1. reaction of [GeF(H₂O)₂]⁺ with F⁻ in water to give dissolved [GeF₂(H₂O)] and H₂O: ωB97M-V/SMD//B3LYP-D4 with no outer waters (remark: this method missed its lab check; the method's mean absolute error on like measurements is 9.3 log units) base-10 logarithm of the binding constant K at 25 °C 24.1, Δ_rG⦵(25 °C) -137.8 kJ mol⁻¹
2. α-cristobalite SiO₂(101) slab bearing 4.9 single silanols (≡Si-OH) per square nanometer of surface, band of the O-H stretch of weakly hydrogen-bonded OH bonded to Si (3 modes per cell) at the reacting site before the step La-O-H* + HfCl4 → La-O-HfCl3* + HCl (earlier: LaCp3 binds at O-H and loses Cp as CpH, then H2O replaces the grafted group's Cp with OH, releasing CpH (twice)), simulation cell of 1.6 nm²: PBEsol (remark: not checked against measurements; other bonds also changed, which the equation doesn't show) per-cell infrared absorption intensity for light polarized normal to the surface 21 km/mol